Calculated properties

crystal, space group, method, energy offset between the first and second valence bands [eV]
C19H13BrO, P-1, r²SCAN+rVV10, 0.00